Computed values

Within PBEsol + Boltzmann transport, half-Heusler NiMgSb (remark: the same calculation in r2SCAN missed its lab check) is found to have a phonon-limited electron mean free path at 295 K, calculated as ρλ divided by the phonon-limited resistivity of 13.0 nm and an electronic mean free path at 295 K, weighted by contribution to the current of 13.9 nm. Within PBEsol + Boltzmann transport, LuNi4B (P6/mmm) (remark: the same calculation in r2SCAN missed its lab check) is found to have a λa at 295 K, electron mean free path from (ρλ)_a/ρph,a of 8.32 nm, a phonon-limited electron mean free path at 295 K along the c axis, calculated as ρλ divided by the phonon-limited resistivity of 9.01 nm, a current-weighted electron mean free path along the a axis at 295 K of 9.74 nm and a current-weighted average electronic mean free path in the c direction at 295 K of 9.77 nm. CaCu5-type Cu5La was studied in PBEsol + Boltzmann transport (remark: the same calculation in r2SCAN missed its lab check; the phonons aren't converged), where its λa at 295 K, electron mean free path from (ρλ)_a/ρph,a equals 4.54 nm, its phonon-limited electron mean free path at 295 K along the c axis, calculated as ρλ divided by the phonon-limited resistivity equals 4.69 nm, its current-weighted electron mean free path along the a axis at 295 K equals 5.54 nm and its current-weighted average electronic mean free path in the c direction at 295 K equals 5.28 nm. the Ni-Ga compound Ni2Ga3 (P-3m1, no. 164) was studied in r2SCAN + Boltzmann transport (remark: this method missed its lab check), where its λa at 295 K, electron mean free path from (ρλ)_a/ρph,a equals 19.1 nm, its phonon-limited electron mean free path at 295 K along the c axis, calculated as ρλ divided by the phonon-limited resistivity equals 20.7 nm, its current-weighted electron mean free path along the a axis at 295 K equals 20.3 nm and its current-weighted average electronic mean free path in the c direction at 295 K equals 22.3 nm. Within r2SCAN + SOC + Boltzmann transport, L12 Cu3Pd (remark: the same calculation in r2SCAN missed its lab check) is found to have a phonon-limited electron mean free path at 295 K, calculated as ρλ divided by the phonon-limited resistivity of 29.5 nm and an electronic mean free path at 295 K, weighted by contribution to the current of 32.4 nm. Within r2SCAN + Boltzmann transport, Sc3MgRu2 (P4/mmm) (remark: this method missed its lab check) is found to have a λa at 295 K, electron mean free path from (ρλ)_a/ρph,a of 10.2 nm, a phonon-limited electron mean free path at 295 K along the c axis, calculated as ρλ divided by the phonon-limited resistivity of 10.8 nm, a current-weighted electron mean free path along the a axis at 295 K of 11.4 nm and a current-weighted average electronic mean free path in the c direction at 295 K of 11.8 nm. Within RPBE + Boltzmann transport, D022 TaAl3 (tetragonal D0_22-ordered, space group I4/mmm (No. 139)) (remark: the same calculation in r2SCAN missed its lab check) is found to have a λa at 295 K, electron mean free path from (ρλ)_a/ρph,a of 23.1 nm, a phonon-limited electron mean free path at 295 K along the c axis, calculated as ρλ divided by the phonon-limited resistivity of 16.4 nm, a current-weighted electron mean free path along the a axis at 295 K of 30.1 nm and a current-weighted average electronic mean free path in the c direction at 295 K of 22.9 nm. Within r2SCAN + Boltzmann transport, the Ni-Sn compound Ni3Sn (Pmmn, no. 59) (a < b setting) (remark: this method missed its lab check) is found to have a λa at 295 K, electron mean free path from (ρλ)_a/ρph,a of 12.7 nm, a λb at 295 K, electron mean free path from (ρλ)_b/ρph,b of 13.7 nm, a phonon-limited electron mean free path at 295 K along the c axis, calculated as ρλ divided by the phonon-limited resistivity of 12.8 nm, a current-weighted electron mean free path along the a axis at 295 K of 13.7 nm, a λe along b (current-weighted, T = 295 K) of 14.3 nm and a current-weighted average electronic mean free path in the c direction at 295 K of 13.7 nm. Within PBEsol + Boltzmann transport, rock-salt SnAs (remark: the same calculation in r2SCAN missed its lab check; the phonons aren't converged) is found to have a phonon-limited electron mean free path at 295 K, calculated as ρλ divided by the phonon-limited resistivity of 12.5 nm and an electronic mean free path at 295 K, weighted by contribution to the current of 12.8 nm. Ni2B (I4/mcm) was studied in RPBE + Boltzmann transport (remark: the same calculation in r2SCAN missed its lab check), where its λa at 295 K, electron mean free path from (ρλ)_a/ρph,a equals 8.60 nm, its phonon-limited electron mean free path at 295 K along the c axis, calculated as ρλ divided by the phonon-limited resistivity equals 8.46 nm, its current-weighted electron mean free path along the a axis at 295 K equals 9.72 nm and its current-weighted average electronic mean free path in the c direction at 295 K equals 9.67 nm. Within r2SCAN + SOC + Boltzmann transport, L10 InMg (remark: the same calculation in r2SCAN missed its lab check) is found to have a λa at 295 K, electron mean free path from (ρλ)_a/ρph,a of 14.9 nm, a phonon-limited electron mean free path at 295 K along the c axis, calculated as ρλ divided by the phonon-limited resistivity of 13.9 nm, a current-weighted electron mean free path along the a axis at 295 K of 15.8 nm and a current-weighted average electronic mean free path in the c direction at 295 K of 14.7 nm. the Li-Ag-Al compound LiAg2Al (Fm-3m, no. 225) was studied in r2SCAN + Boltzmann transport (remark: this method missed its lab check), where its phonon-limited electron mean free path at 295 K, calculated as ρλ divided by the phonon-limited resistivity equals 18.6 nm and its electronic mean free path at 295 K, weighted by contribution to the current equals 19.3 nm. Within r2SCAN + Boltzmann transport, CaCu2Ge2 (calcium copper germanide) (I4/mmm, no. 139) (remark: this method missed its lab check) is found to have a λa at 295 K, electron mean free path from (ρλ)_a/ρph,a of 12.3 nm, a phonon-limited electron mean free path at 295 K along the c axis, calculated as ρλ divided by the phonon-limited resistivity of 13.4 nm, a current-weighted electron mean free path along the a axis at 295 K of 12.9 nm and a current-weighted average electronic mean free path in the c direction at 295 K of 13.5 nm. CrB-type AlHf was studied in RPBE + Boltzmann transport (remark: the same calculation in r2SCAN missed its lab check), where its λa at 295 K, electron mean free path from (ρλ)_a/ρph,a equals 4.27 nm, its λb at 295 K, electron mean free path from (ρλ)_b/ρph,b equals 4.52 nm, its phonon-limited electron mean free path at 295 K along the c axis, calculated as ρλ divided by the phonon-limited resistivity equals 5.06 nm, its current-weighted electron mean free path along the a axis at 295 K equals 4.94 nm, its λe along b (current-weighted, T = 295 K) equals 4.61 nm and its current-weighted average electronic mean free path in the c direction at 295 K equals 5.41 nm. Within PBEsol + Boltzmann transport, Ni2ZnGe (Fm-3m) (remark: the same calculation in r2SCAN missed its lab check; the mean free path is too short for Boltzmann transport to be reliable) is found to have a phonon-limited electron mean free path at 295 K, calculated as ρλ divided by the phonon-limited resistivity of 4.32 nm and an electronic mean free path at 295 K, weighted by contribution to the current of 5.72 nm. Within PBEsol + Boltzmann transport, LaNi2Si (R-3m) (remark: the same calculation in r2SCAN missed its lab check) is found to have a λa at 295 K, electron mean free path from (ρλ)_a/ρph,a of 6.07 nm, a phonon-limited electron mean free path at 295 K along the c axis, calculated as ρλ divided by the phonon-limited resistivity of 4.73 nm, a current-weighted electron mean free path along the a axis at 295 K of 6.88 nm and a current-weighted average electronic mean free path in the c direction at 295 K of 5.47 nm. Within RPBE + Boltzmann transport, alpha-Ca is found to have a phonon-limited electron mean free path at 295 K, calculated as ρλ divided by the phonon-limited resistivity of 19.0 nm and an electronic mean free path at 295 K, weighted by contribution to the current of 20.6 nm. C15 Mo2Hf was studied in r2SCAN + SOC + Boltzmann transport (remark: the same calculation in r2SCAN missed its lab check), where its phonon-limited electron mean free path at 295 K, calculated as ρλ divided by the phonon-limited resistivity equals 10.1 nm and its electronic mean free path at 295 K, weighted by contribution to the current equals 11.0 nm. Within r2SCAN + SOC + Boltzmann transport, WAlB (Cmcm) (remark: the same calculation in r2SCAN missed its lab check) is found to have a λa at 295 K, electron mean free path from (ρλ)_a/ρph,a of 11.3 nm, a λb at 295 K, electron mean free path from (ρλ)_b/ρph,b of 8.88 nm, a phonon-limited electron mean free path at 295 K along the c axis, calculated as ρλ divided by the phonon-limited resistivity of 11.0 nm, a current-weighted electron mean free path along the a axis at 295 K of 13.3 nm, a λe along b (current-weighted, T = 295 K) of 9.83 nm and a current-weighted average electronic mean free path in the c direction at 295 K of 13.3 nm. the Ti-Rh compound Ti2Rh (I4/mmm, no. 139) was studied in RPBE + Boltzmann transport (remark: the same calculation in r2SCAN missed its lab check), where its λa at 295 K, electron mean free path from (ρλ)_a/ρph,a equals 13.8 nm, its phonon-limited electron mean free path at 295 K along the c axis, calculated as ρλ divided by the phonon-limited resistivity equals 12.4 nm, its current-weighted electron mean free path along the a axis at 295 K equals 14.4 nm and its current-weighted average electronic mean free path in the c direction at 295 K equals 13.7 nm. Within r2SCAN + SOC + Boltzmann transport, Ru2NbAl (Fm-3m) (remark: the same calculation in r2SCAN missed its lab check; it has a gap in HSE06, so may be no metal) is found to have a phonon-limited electron mean free path at 295 K, calculated as ρλ divided by the phonon-limited resistivity of 45.2 nm and an electronic mean free path at 295 K, weighted by contribution to the current of 48.5 nm. Ca2Pd3Ge (R-3m) was studied in RPBE + Boltzmann transport (remark: the same calculation in r2SCAN missed its lab check), where its λa at 295 K, electron mean free path from (ρλ)_a/ρph,a equals 14.2 nm, its phonon-limited electron mean free path at 295 K along the c axis, calculated as ρλ divided by the phonon-limited resistivity equals 14.5 nm, its current-weighted electron mean free path along the a axis at 295 K equals 15.6 nm and its current-weighted average electronic mean free path in the c direction at 295 K equals 15.4 nm. C11b WSi2 was studied in r2SCAN + Boltzmann transport (remark: this method missed its lab check), where its λa at 295 K, electron mean free path from (ρλ)_a/ρph,a equals 44.0 nm, its phonon-limited electron mean free path at 295 K along the c axis, calculated as ρλ divided by the phonon-limited resistivity equals 53.8 nm, its current-weighted electron mean free path along the a axis at 295 K equals 46.8 nm and its current-weighted average electronic mean free path in the c direction at 295 K equals 54.1 nm. Pt5AgSi (platinum silver silicide) (P4/mmm, no. 123) was studied in r2SCAN + SOC + Boltzmann transport (remark: the same calculation in r2SCAN missed its lab check), where its λa at 295 K, electron mean free path from (ρλ)_a/ρph,a equals 6.96 nm, its phonon-limited electron mean free path at 295 K along the c axis, calculated as ρλ divided by the phonon-limited resistivity equals 5.55 nm, its current-weighted electron mean free path along the a axis at 295 K equals 8.64 nm and its current-weighted average electronic mean free path in the c direction at 295 K equals 6.94 nm.